crystal & system & theory & remark & result \\
\hline
the reaction H2O* → OH* + H* on Mo(110) precovered with 12.5 CO per nm² & 1.12 nm² cell & harmonic transition-state theory on r2SCAN+rVV10//rev-vdW-DF2 & the same calculation in rev-vdW-DF2 missed its lab check on clean surfaces' barriers & log10 of the forward rate coefficient in s⁻¹ at 200 °C 7.3; log10 of the forward rate coefficient in s⁻¹ at 300 °C 8.4; log10 of the forward rate coefficient in s⁻¹ at 400 °C 9.2; common logarithm of the rate constant of the back reaction in s⁻¹ per site, at 300 °C and unit coverages -3.4 \\
reaction Ru(hfac)2(CO)2* + O* → Ru(hfac)(CO)2* + CF3C(O)2CHC(CF3)O* on Ru(0001) precovered with 5.0 O per nm² & 1.59 nm² cell, hfac: hexafluoroacetylacetonate & harmonic transition-state theory on optB88-vdW//rev-vdW-DF2 & the same calculation in rev-vdW-DF2 missed its lab check on clean surfaces' barriers; only an estimate, as no saddle converged; may be too fast, as any rise to the separated fragments isn't counted & log₁₀(k$_{1}$/s⁻¹), forward step, per site with θ = 1 for each adsorbed reactant, T = 200 °C -10.6; log₁₀(k$_{1}$/s⁻¹), forward step, per site with θ = 1 for each adsorbed reactant, T = 300 °C -6.4; log₁₀(k$_{1}$/s⁻¹), forward step, per site with θ = 1 for each adsorbed reactant, T = 400 °C -3.4 \\
CH$_{3}$OH* → CH$_{2}$OH* + H* on Ir(111) with 2.5 nm⁻² of preadsorbed N,N'-dimethylacetamidinate & 1.61 nm² cell, Me-amd: N,N'-dimethylacetamidinate & harmonic transition-state theory on optB88-vdW//rev-vdW-DF2 & the same calculation in rev-vdW-DF2 missed its lab check on clean surfaces' barriers & log10 of the forward rate coefficient in s⁻¹ at 200 °C 3.2; log10 of the forward rate coefficient in s⁻¹ at 300 °C 4.7; log10 of the forward rate coefficient in s⁻¹ at 400 °C 5.8; common logarithm of the rate constant of the back reaction in s⁻¹ per site, at 300 °C and unit coverages 6.4; log₁₀ of the reaction probability per gas-surface collision at 300 °C, without blocking by the layer -4.1 \\
the reaction Rh(acac)(cod)* → Rh(cod)* + acac* on Rh(111) precovered with 23.5 B per nm² & 1.57 nm² cell, acac: acetylacetonate, cod: 1,5-cyclooctadiene & harmonic transition-state theory on RPBE//rev-vdW-DF2 & the surface itself rearranges; an adsorbed state may be short-lived; the layer has a lower arrangement that the search missed; the barrier may be far too high, as the path may not begin at the reactant's lowest pose; the saddle has no imaginary mode on a rigid slab; the search may have missed a lower arrangement of the layer; DFT didn't follow the whole path; the saddle is mainly another motion than the bond's breaking; may be too fast, as any rise to the separated fragments isn't counted & log10 of the forward rate coefficient in s⁻¹ at 200 °C 8.9; log10 of the forward rate coefficient in s⁻¹ at 300 °C 9.6; log10 of the forward rate coefficient in s⁻¹ at 400 °C 10.1 \\